Formula; Functional; Band offset VBM(film) − VBM(substrate) [eV]; Band offset CBM(film) − CBM(substrate) [eV]
F-43m TiPtGe (100)/Fdd2 Ba3P4 (110); r2SCAN+rVV10 with HSE06 band edges; -0.29; 0.15